Simulation summary

amorphous In-Ga-Zn oxide (In:Ga:Zn = 1:4:1), Ga atom (neighbours O at 1.82, 1.85, 1.87 and 1.90 Å; nearest metal Zn at 2.98 Å), defect-free, quenched sample 5; r2SCAN ΔSCF (remark: not checked against measurements; a learned potential made the glass); Ga 2p BE shift vs. mean Ga BE of the defect-free film: -0.04 eV
amorphous Ga-Zn mixed oxide with a molar Ga-to-Zn ratio of 2:1, Ga atom (neighbours O at 1.84, 1.85 and 1.91 Å; H at 1.57 Å; nearest metal Zn at 2.96 Å; 1.57 Å from the defect) at interstitial H (charge -1; as H on metal; nearest metals Ga at 1.6 Å, Ga at 2.7 Å, Zn at 2.8 Å, Zn at 3.0 Å and Ga at 3.0 Å); HSE06 ΔSCF on r2SCAN geometries (remark: not checked against measurements; a learned potential made the glass; usually not the lowest form at this charge; includes a lasting rearrangement of the glass; without the cell's charged background, about 0.2 eV higher per unit of positive charge); Ga 2p BE shift vs. mean Ga BE of the defect-free film: -0.48 eV
a-InGaZnO$_4$ obtained at a quenching rate of 3 K ps⁻¹, Ga atom (neighbours O at 1.84, 1.87 and 1.89 Å; H at 1.52 Å; nearest metal Zn at 2.97 Å; 1.52 Å from the defect) at an O vacancy with one H 3.7 Å away (charge -1; as H on metal; the missing O was bonded to 1 In, 1 Ga and 2 Zn; the metals nearest to the vacant site are Ga at 1.2 Å, Ga at 1.7 Å, Ga at 2.8 Å, Zn at 3.0 Å and In at 3.3 Å); r2SCAN ΔSCF (remark: not checked against measurements; a learned potential made the glass; it may ionize in a larger cell; metals trap two of the electrons, and in HSE06 such forms are almost never as stable as charge +1; without the cell's charged background, about 0.2 eV higher per unit of positive charge); Ga 2p BE shift vs. mean Ga BE of the defect-free film: 0.02 eV
4H-silicon carbide [P6$_3$mc], gallium-oxygen pair ($\mathrm{Ga_{Si}}$–$\mathrm{O_{i}}$), 4H polytype, charge +1, on the Si site with 4 C at 1.88 to 1.89 Å and the C site with 4 Si at 1.88 to 1.90 Å, atom: Ga with 3 C at 1.93 to 1.97 Å and 1 O at 2.08 Å, part of the defect; HSE06 ΔSCF on r2SCAN geometries (remark: such values missed their lab check, which had only other elements); Ga 2p core-level binding energy shift relative to substitutional Ga on the Si site in charge state -1: 1.80 eV
amorphous HfO2 on amorphous InGa3Zn2O8, Ga atom (bonded to 4 O at 1.84 to 1.87 Å; 2.4 Å from the defect's centre; 2.3 Å into the amorphous InGa3Zn2O8 from the interface) at an O vacancy with added H (charge +3; 4.2 Å into the amorphous InGa3Zn2O8 from the interface) in a stack; r2SCAN ΔSCF on HSE06 geometries (remark: atoms' shifts narrowly missed their lab check; one small model of the interface; includes a wider rearrangement of the stack; atoms move off their sites; the passivant doesn't stay bonded at the defect); Ga 2p binding energy shift with respect to the same atom without the defect: 1.01 eV
GaAs (gallium arsenide), nitrogen-tin pair ($\mathrm{N_{As}}$–$\mathrm{Sn_{Ga}}$), charge -1, atom: Ga with 1 N at 1.93 Å and 3 As at 2.45 to 2.55 Å, 1.9 Å from the defect; HSE06 ΔSCF on r2SCAN geometries (remark: such values missed their lab check, which had only other elements; one k-point can split like atoms by about 0.3 eV); change in gallium 2p binding energy from its perfect-crystal value: -0.26 eV
amorphous In-Ga mixed oxide with a molar In-to-Ga ratio of 1:2, Ga atom (with a share of the trapped electrons; neighbours O at 1.89, 1.93 and 1.96 Å; nearest metal Ga at 2.63 Å; 1.49 Å from the defect) at an O vacancy (charge 0; the missing O was bonded to 3 Ga; nearest metals Ga at 1.5 Å, Ga at 1.5 Å, Ga at 2.4 Å, Ga at 3.0 Å and Ga at 3.0 Å); r2SCAN ΔSCF (remark: not checked against measurements; a learned potential made the glass); Ga 2p BE shift vs. mean Ga BE of the defect-free film: 0.15 eV
a-In–Ga–Zn–O with cation ratio In:Ga:Zn = 1:1:2, Ga atom (with a share of the trapped electrons; neighbours O at 1.86, 1.87 and 1.95 Å; nearest metal In at 2.58 Å; 2.98 Å from the defect) at interstitial H (charge -1; as a hydroxyl; nearest metals Zn at 2.5 Å, Ga at 2.5 Å, Zn at 2.6 Å, Ga at 2.7 Å and Zn at 2.8 Å); LAK ΔSCF on r2SCAN geometries (remark: not checked against measurements; a learned potential made the glass; metals trap two of the electrons, and in HSE06 such forms are almost never as stable as charge +1; includes a lasting rearrangement of the glass; without the cell's charged background, about 0.2 eV higher per unit of positive charge); Ga 2p BE shift vs. mean Ga BE of the defect-free film: -0.57 eV
Al$_{0.25}$Ga$_{0.75}$N coherently grown on (0001)-oriented GaN, Ga atom (bonded to 3 N at 1.96 to 2.01 Å; 1.9 Å from the defect's centre; 1.6 Å into the Al0.25Ga0.75N from the interface at the Ga face (0001) of GaN) at an N vacancy (charge 0; spin moment 1 μB; 1.0 Å into the Al0.25Ga0.75N from the interface at the Ga face (0001) of GaN) in a stack; PBEsol ΔSCF on HSE06 geometries (remark: atoms' shifts narrowly missed their lab check; one small model of the interface; the alloy is an ordered stand-in; the mean of any spin-split line; includes this model's interface dipole); shift in the gallium 2p core-electron binding energy from its mean inside the pristine GaN: -0.11 eV
HfO$_2$ on In$_3$GaZn$_2$O$_8$ (both amorphous), Ga atom (bonded to 4 O at 1.85 to 1.87 Å; 3.8 Å from the defect's centre; 3.6 Å into the amorphous In3GaZn2O8 from the interface) at an O vacancy with added 2 H (charge +2; 1.3 Å into the amorphous In3GaZn2O8 from the interface) in a stack; PBEsol ΔSCF on HSE06 geometries (remark: atoms' shifts narrowly missed their lab check; one small model of the interface); Ga 2p binding energy shift with respect to the same atom without the defect: 0.59 eV; Ga 2p chemical shift due to initial-state effects, relative to the same atom in the defect-free system: 0.70 eV; Ga 2p chemical shift due to final-state effects, relative to the same atom in the defect-free system: -0.11 eV
HfO$_2$ on InGaZn$_4$O$_7$ (both amorphous), Ga atom (bonded to 3 O at 1.82 to 1.96 Å and 1 Zn at 2.40 Å; 2.0 Å from the defect's centre; 2.6 Å into the amorphous InGaZn4O7 from the interface) at an O vacancy (charge 0; 2.0 Å into the amorphous InGaZn4O7 from the interface) in a stack; r2SCAN ΔSCF on HSE06 geometries (remark: atoms' shifts narrowly missed their lab check; one small model of the interface; includes a wider rearrangement of the stack; atoms move off their sites); Ga 2p binding energy shift with respect to the same atom without the defect: -0.46 eV
slab of Al$_{0.25}$Ga$_{0.75}$N with Si$_3$N$_4$-covered polar faces, Ga atom (bonded to 3 N at 1.87 to 2.10 Å and 1 Si at 2.47 Å; 1.8 Å from the defect's centre; 1.1 Å into the Al0.25Ga0.75N from the interface at the N face (000-1) of Al0.25Ga0.75N) at an N vacancy (charge -1; 0.8 Å into the Al0.25Ga0.75N from the interface at the N face (000-1) of Al0.25Ga0.75N) in a stack; HSE06 ΔSCF (remark: atoms' shifts narrowly missed their lab check; one small model of the interface); shift in the gallium 2p core-electron binding energy from its mean inside the pristine Al$_{0.25}$Ga$_{0.75}$N: -0.85 eV
Ga$_2$O$_3$ in the amorphous state, Ga atom (with a share of the trapped electrons; neighbours O at 1.85, 1.89 and 1.97 Å; nearest metal Ga at 2.44 Å; 5.19 Å from the defect) at interstitial H (charge -1; as a hydroxyl; nearest metals Ga at 2.4 Å, Ga at 2.5 Å, Ga at 2.6 Å, Ga at 2.6 Å and Ga at 2.9 Å); HSE06 ΔSCF on r2SCAN geometries (remark: not checked against measurements; a learned potential made the glass; metals trap two of the electrons; includes a lasting rearrangement of the glass; without the cell's charged background, about 0.2 eV higher per unit of positive charge); Ga 2p BE shift vs. mean Ga BE of the defect-free film: 0.24 eV
amorphous In-Ga mixed oxide with a molar In-to-Ga ratio of 1:5, Ga atom (with a share of the trapped electrons; neighbours O at 1.86, 1.93 and 1.98 Å; nearest metal Ga at 2.44 Å; 1.39 Å from the defect) at an O vacancy with one H 3.0 Å away (charge -1; as H on metal; the missing O was bonded to 3 Ga; the metals nearest to the vacant site are Ga at 1.4 Å, Ga at 1.7 Å, Ga at 2.2 Å, Ga at 3.5 Å and Ga at 3.5 Å); LAK ΔSCF on r2SCAN geometries (remark: not checked against measurements; a learned potential made the glass; metals trap two of the electrons, and in HSE06 such forms are almost never as stable as charge +1; includes a lasting rearrangement of the glass; without the cell's charged background, about 0.2 eV higher per unit of positive charge); Ga 2p BE shift vs. mean Ga BE of the defect-free film: -0.37 eV
amorphous Ga-Zn mixed oxide with a molar Ga-to-Zn ratio of 5:1, Ga atom (with a share of the trapped electrons; neighbours O at 1.85, 1.89 and 1.94 Å; nearest metal Ga at 2.42 Å; 1.59 Å from the defect) at an O vacancy holding one H (charge -1; as H on metal; the missing O was bonded to 2 Ga and 1 Zn; nearest metals Ga at 1.6 Å, Ga at 1.6 Å, Zn at 2.3 Å, Ga at 2.9 Å and Ga at 3.1 Å); LAK ΔSCF on r2SCAN geometries (remark: not checked against measurements; a learned potential made the glass; metals trap two of the electrons; without the cell's charged background, about 0.2 eV higher per unit of positive charge); Ga 2p BE shift vs. mean Ga BE of the defect-free film: -0.42 eV
amorphous Ga-Zn mixed oxide with a molar Ga-to-Zn ratio of 1:1, Ga atom (neighbours O at 1.82, 1.83, 1.85 and 1.88 Å; nearest metal Zn at 2.83 Å), defect-free, quenched sample 7; LAK ΔSCF on r2SCAN geometries (remark: not checked against measurements; a learned potential made the glass); Ga 2p BE shift vs. mean Ga BE of the defect-free film: 0.04 eV
a-In–Ga–Zn–O with cation ratio In:Ga:Zn = 2:1:3, Ga atom (with a share of the trapped electrons; neighbours O at 1.91, 1.92 and 1.99 Å; nearest metal Zn at 2.59 Å; 1.39 Å from the defect) at an O vacancy (charge 0; the missing O was bonded to 1 Ga and 2 Zn; nearest metals Ga at 1.4 Å, Zn at 1.5 Å, Zn at 2.1 Å, Zn at 3.1 Å and In at 3.5 Å); HSE06 ΔSCF on r2SCAN geometries (remark: not checked against measurements; a learned potential made the glass); Ga 2p BE shift vs. mean Ga BE of the defect-free film: -0.43 eV
a-In–Ga–Zn–O with cation ratio In:Ga:Zn = 3:2:1, Ga atom (neighbours O at 1.82, 1.82, 1.85 and 1.87 Å; nearest metal Ga at 3.15 Å), defect-free, quenched sample 6; LAK ΔSCF on r2SCAN geometries (remark: not checked against measurements; a learned potential made the glass); Ga 2p BE shift vs. mean Ga BE of the defect-free film: -0.24 eV
HfZrO4 [Pc], Ga on Hf's site next to a vacancy of O, polar orthorhombic phase, Hf and Zr in alternate (001) planes, charge -3, on the O site with 2 Hf at 2.04 to 2.14 Å and 1 Zr at 2.17 Å, atom: Ga with 2 O at 1.99 to 2.05 Å, 1 Hf at 2.81 Å and 1 Zr at 2.90 Å, part of the defect; HSE06 ΔSCF on r2SCAN geometries (remark: such values missed their lab check, which had only other elements); Ga 2p core-level binding energy shift relative to substitutional Ga on the Hf site in charge state -1: -1.75 eV
slab of Al$_{0.25}$Ga$_{0.75}$N with SiO$_2$-covered polar faces, Ga atom (bonded to 3 N at 2.01 to 2.03 Å; 0.0 Å from the defect's centre; 0.5 Å into the Al0.25Ga0.75N from the interface at the metal face (0001) of Al0.25Ga0.75N) at a Ga dangling bond (backed by three N) (charge 0; spin moment 1 μB; 0.5 Å into the Al0.25Ga0.75N from the interface at the metal face (0001) of Al0.25Ga0.75N) in a stack; r2SCAN ΔSCF on HSE06 geometries (remark: atoms' shifts narrowly missed their lab check; one small model of the interface; the mean of any spin-split line); shift in the gallium 2p core-electron binding energy from its mean inside the pristine Al$_{0.25}$Ga$_{0.75}$N: -0.24 eV
HfO$_2$ on InGaZnO$_4$ (both amorphous), Ga atom (bonded to 4 O at 1.79 to 1.92 Å; 2.7 Å from the defect's centre; 6.8 Å into the amorphous InGaZnO4 from the interface) at an O vacancy (charge +2; 6.3 Å into the amorphous InGaZnO4 from the interface) in a stack; r2SCAN ΔSCF on HSE06 geometries (remark: atoms' shifts narrowly missed their lab check; one small model of the interface; includes a wider rearrangement of the stack; atoms move off their sites); Ga 2p core-electron binding energy shift (ΔCEBE), zeroed at the interior average of the amorphous InGaZnO$_4$ film without the defect: 0.25 eV
bixbyite In2O3 [Ia-3], Ga on In's site next to Mo on In's site, charge +3, on the In site with 6 O at 2.13 to 2.23 Å, atom: Ga with 5 O at 1.94 to 2.06 Å, part of the defect; PBEsol ΔSCF on r2SCAN geometries (remark: such values missed their lab check, which had only other elements); Ga 2p core-level binding energy shift relative to substitutional Ga on the In site in charge state 0: 1.07 eV
amorphous In-Ga mixed oxide with a molar In-to-Ga ratio of 1:1, Ga atom (neighbours O at 1.84, 1.92, 1.95 and 2.09 Å; H at 1.63 Å; nearest metal Ga at 3.02 Å; 1.63 Å from the defect) at an O vacancy holding two H (charge 0; as two H on metals; the missing O was bonded to 2 In and 1 Ga; nearest metals Ga at 1.7 Å, In at 2.2 Å, In at 2.2 Å, In at 3.6 Å and Ga at 3.7 Å); r2SCAN ΔSCF (remark: not checked against measurements; a learned potential made the glass); Ga 2p BE shift vs. mean Ga BE of the defect-free film: -0.22 eV
amorphous Ga-Zn mixed oxide with a molar Ga-to-Zn ratio of 1:5, Ga atom (with a share of the trapped electrons; neighbours O at 1.93, 1.96 and 2.03 Å; nearest metal Zn at 2.43 Å; 2.77 Å from the defect) at interstitial H (charge -1; as a hydroxyl; nearest metals Zn at 2.4 Å, Zn at 2.6 Å, Zn at 2.7 Å, Zn at 2.7 Å and Zn at 2.7 Å); HSE06 ΔSCF on r2SCAN geometries (remark: not checked against measurements; a learned potential made the glass; metals trap two of the electrons, and in HSE06 such forms are almost never as stable as charge +1; includes a lasting rearrangement of the glass; without the cell's charged background, about 0.2 eV higher per unit of positive charge); Ga 2p BE shift vs. mean Ga BE of the defect-free film: -0.35 eV